Simulation summary

the reaction Ru(cymene)(chd)* → Ru(cymene)* + chd* on Ru(0001) precovered with 3.8 NH per nm² (1.59 nm² cell, chd: 1,3-cyclohexadiene, cymene: p-cymene) was studied in RPBE//rev-vdW-DF2 (remark: the path may rise further; only an estimate, as no saddle converged; the reactant is unbound in this method, so this means little), where its activation barrier from the adsorbed reactant equals 2.25 eV.
the reaction Rh(hfac)(CO)2* → Rh(CF3C(O)CC(CF3)O)(CO)2* + H* on Rh(100) (hfac: hexafluoroacetylacetonate) was studied in r²SCAN+rVV10//rev-vdW-DF2 (remark: the same calculation in rev-vdW-DF2 missed its lab check), where its activation barrier from the adsorbed reactant equals 1.20 eV and its energy of the transition state relative to the gas-phase reactant equals -4.00 eV.